First-principles data

| formula | case | theory | remark | result |
|---|---|---|---|---|
| heavily Bi-doped diamond (Fd-3m, doping concentration 2.8 × 10²¹ cm⁻³, 1.56% of C lattice sites) | periodic array of neutral dopants, at the undoped r2SCAN lattice, no spin-orbit coupling | r²SCAN | not checked against measurements; its carriers are neither clearly free nor bound | doping-induced energy shift of the bottom level of the split CB edge manifold -0.266 eV; spectral weight carried by the lowest level arising from the conduction-band-edge splitting 40 %; shift of the second-lowest split CBM level upon doping -0.158 eV; Bloch spectral weight of the next-to-lowest level of the split CB edge 46 % |
| 1.4×10²¹ cm⁻³ Cd-doped GaAlAs2 (P-4m2 host, Ga-site dopant fraction 12.5%) | ordered alloy, periodic array of neutral dopants, at the undoped r2SCAN lattice, no spin-orbit coupling | LAK on r2SCAN geometries | not checked against measurements | doping-induced energy shift of the bottom level of the split CB edge manifold 0.064 eV; spectral weight carried by the lowest level arising from the conduction-band-edge splitting 49 %; shift of the second-lowest split CBM level upon doping 0.348 eV; Bloch spectral weight of the next-to-lowest level of the split CB edge 40 % |
| I-substituted 2H-WS2 (P63/mmc, 2.08% of S replaced, N_I = 7.7×10²⁰ cm⁻³) | bulk layered crystal, periodic array of neutral dopants, at the undoped r2SCAN+rVV10 lattice, no spin-orbit coupling | LAK on r2SCAN+rVV10 geometries | not checked against measurements; its carriers are neither clearly free nor bound | change in energy on doping of the lowest component of the split majority-spin conduction band edge -0.283 eV; spectral weight of the lowest sublevel of the split conduction band edge (majority spin) 28 %; majority-spin energy shift due to doping of the second-lowest-lying level of the split conduction band bottom -0.055 eV; majority-spin spectral weight of the second-lowest split conduction-band-edge level 35 %; doping-induced shift of the third-lowest level into which the conduction band edge splits, majority spin 0.005 eV; share of spectral weight in the third-lowest sublevel of the split CBM, majority spin 27 % |
| cubic SrTiO3 (Pm-3m) containing 2.1×10²¹ cm⁻³ substitutional Si on Ti sites (12.5% site fraction) | periodic array of neutral dopants, at the undoped r2SCAN lattice, no spin-orbit coupling | HSE06 on r2SCAN geometries | not checked against measurements | doping-induced energy shift of the bottom level of the split CB edge manifold 0.052 eV; spectral weight carried by the lowest level arising from the conduction-band-edge splitting 76 %; shift of the second-lowest split CBM level upon doping 0.353 eV; Bloch spectral weight of the next-to-lowest level of the split CB edge 17 % |
| GaN (P63mc) with Pb on 6.25% of the Ga sites (2.7×10²¹ cm⁻³) | periodic array of neutral dopants, at the undoped r2SCAN lattice, no spin-orbit coupling | HSE06 on r2SCAN geometries | not checked against measurements; its carriers are neither clearly free nor bound; the conduction band edge is ill-defined | change in energy on doping of the lowest component of the split majority-spin conduction band edge -1.524 eV; spectral weight of the lowest sublevel of the split conduction band edge (majority spin) 51 %; majority-spin energy shift due to doping of the second-lowest-lying level of the split conduction band bottom 0.646 eV; majority-spin spectral weight of the second-lowest split conduction-band-edge level 47 % |
| HfS2 (P-3m1) with N on 2.08% of the S sites (6.2×10²⁰ cm⁻³) | bulk layered crystal, periodic array of neutral dopants, at the undoped r2SCAN+rVV10 lattice, no spin-orbit coupling | HSE06 on r2SCAN+rVV10 geometries | not checked against measurements | doping-induced energy shift of the bottom level of the split CB edge manifold -0.002 eV; spectral weight carried by the lowest level arising from the conduction-band-edge splitting 67 %; shift of the second-lowest split CBM level upon doping 0.282 eV; Bloch spectral weight of the next-to-lowest level of the split CB edge 18 %; doping-induced conduction band edge shift ΔE_c for the third split level from the bottom 0.494 eV; third-lowest split CB-edge level spectral weight 11 % |
| InGaZnO4 (R3m) with Nb on 6.25% of the In sites (7.7×10²⁰ cm⁻³) | crystal with Ga and Zn in separate layers, periodic array of neutral dopants, at the undoped r2SCAN lattice, site symmetry 3m, no spin-orbit coupling | TASK on r2SCAN geometries | not checked against measurements; another form is close in energy, and other methods may prefer it; dopant states pin the Fermi level, so the carrier count is an estimate | change in energy on doping of the lowest component of the split majority-spin conduction band edge -0.139 eV; spectral weight of the lowest sublevel of the split conduction band edge (majority spin) 37 %; majority-spin energy shift due to doping of the second-lowest-lying level of the split conduction band bottom 0.087 eV; majority-spin spectral weight of the second-lowest split conduction-band-edge level 62 % |
| heavily carbon-doped AlN (P63mc, 6.25% of the aluminum replaced, 3.0×10²¹ dopant atoms/cm³) | periodic array of neutral dopants, at the undoped r2SCAN lattice, site symmetry m, no spin-orbit coupling | HSE06 on r2SCAN geometries | not checked against measurements | change in energy on doping of the lowest component of the split majority-spin conduction band edge -0.301 eV; spectral weight of the lowest sublevel of the split conduction band edge (majority spin) 68 %; majority-spin energy shift due to doping of the second-lowest-lying level of the split conduction band bottom 0.786 eV; majority-spin spectral weight of the second-lowest split conduction-band-edge level 10 % |
| F-43m SiGe containing 7.3×10²⁰ cm⁻³ of Se_Si defects (3.12% of Si sites) | ordered alloy, periodic array of neutral dopants, at the undoped r2SCAN lattice, site symmetry -43m, no spin-orbit coupling | r²SCAN | not checked against measurements; its carriers are neither clearly free nor bound; the conduction band edge is ill-defined | doping-induced energy shift of the bottom level of the split CB edge manifold -0.267 eV; spectral weight carried by the lowest level arising from the conduction-band-edge splitting 42 %; shift of the second-lowest split CBM level upon doping 0.009 eV; Bloch spectral weight of the next-to-lowest level of the split CB edge 29 %; doping-induced conduction band edge shift ΔE_c for the third split level from the bottom 0.205 eV; third-lowest split CB-edge level spectral weight 27 % |
| ZnO (P63mc) with As on 1.39% of the Zn sites (5.9×10²⁰ cm⁻³) | periodic array of neutral dopants, at the undoped r2SCAN lattice, site symmetry m, no spin-orbit coupling | r²SCAN | not checked against measurements; another form is close in energy, and other methods may prefer it | doping-induced energy shift of the bottom level of the split CB edge manifold -0.988 eV; spectral weight carried by the lowest level arising from the conduction-band-edge splitting 14 %; shift of the second-lowest split CBM level upon doping 0.154 eV; Bloch spectral weight of the next-to-lowest level of the split CB edge 84 % |